Calculated properties

According to MACE-MPA-0 (machine-learned potential), Ta4Mo3 [C2/m] (-0.5% biaxial strain in the (001) plane) has an energy relative to the unstrained cell of 1.099 meV/atom and a mean in-plane stress, positive in tension of -2.091 GPa.

At the HSE06 hybrid DFT level, Sn₂Ru [I4/mcm] shows an energy of formation of -0.20 eV/atom.

At the DFT (PBEsol) level, Sr₆N₂BiP [Fm3̄m] shows an energy of formation of -0.89 eV/atom.

According to HISS, Ba5Mg [P-62m] (remark: without LO-TO splitting) has a top optical phonon of 86 cm-1.

At the HSE06 hybrid DFT level, Al₂LuLaO₆ [P3̄m1] (P = 20 GPa) shows a calculated band gap of 5.58 eV.

According to rev-vdW-DF2, B₂PSb [R3m] has a calculated smallest direct gap of 1.043 eV.

At the r2SCAN meta-GGA level, Pt₃TeSe₃S₂ [Cm] ((010)-plane biaxial strain: -1.5%) shows a density of states within about 0.2 eV of the Fermi level of 0.164 states/eV per atom.

At the DFT (PBEsol) level, LaGa2 [P6/mmm] (-1% uniaxial strain along [1-100]) (remark: without LO-TO splitting) shows a top optical phonon of 252 cm-1.